DFT results

Formula; Symmetry; Case; Functional; Remark; Result
ZnAl4Sb4S; R3m; -; HSE06; -; calculated min. direct gap 1.094 eV
Ag1 Cu2 Ir1; P4/mmm; -; PET-OMat-S (machine-learned potential); -; B0 156 GPa
Cd1 F4 N4 Zn1; C2/m; -; TASK; -; CBM effective mass 3.23 m_0
Br5 Ni1 Tl2; I4mm; -; LDA; doubtful: it includes the strain energy of another functional's geometry; E_f -0.76 eV atom⁻¹
LiTaO2; P63/mmc; -; PBEsol; -; static relative permittivity 13.9
Cu3 S2 Ta1 Te2; Cmm2; +3% uniaxial strain along [010], other dimensions held; r2SCAN; -; static relative permittivity 7.3
Rh3 Si1 Zr2; R-3m; -; LDA; doubtful: it includes the strain energy of another functional's geometry; E_f -0.92 eV atom⁻¹
TaH (tantalum monohydride); Cccm; -; PET-MAD-S 1.6 (machine-learned potential); -; atomic volume 10.2 Å³/atom
Br1 Cl1 H2 O2 Pb2; P3m1; -; r2SCAN; -; CBM effective mass 0.55 m_0
La1 Mn1 Si3; I4mm; -; mBEEF; -; atomic volume 17.1 Å³/atom
In4AlPAs4; Imm2; -; PET-OMat-S (machine-learned potential); -; atomic volume 27.6 Å³/atom
Ca1 Ga1 Pt1; P6_3/mmc; -; vdW-DF2; -; E_f -0.98 eV atom⁻¹
Zn4SeSPo2; I-4; +3% uniaxial strain along [110], other dimensions held; r2SCAN; -; softest optical mode frequency at q = 0 (negative if unstable) 53.65 cm-1
Al1 N6 Sc2 Y3; Cmmm; -; HSE06; -; "ρ_calc 5.084 g/cm^3; avg. NN distance rNN 2.250 Å; length of lattice vector a 4.682 Å; b 14.01 Å; length of lattice vector c 4.658 Å; mean Al-site bond distance (CN = 6) 2.271 Å"
LiCO3; R-3c; -; PBEsol; -; calculated bandgap energy 0.00 eV
Nb2V2CN3; P3m1; -; PET-MAD-S 1.6 (machine-learned potential); -; "c44 199.4 GPa; Poisson's ratio (Voigt–Reuss–Hill average) 0.210; longitudinal acoustic velocity (polycrystalline average) 8.846 km s⁻¹; transverse wave speed cT in a polycrystalline solid 5.360 km s⁻¹; Debye characteristic temperature from elastic data 822.2 K"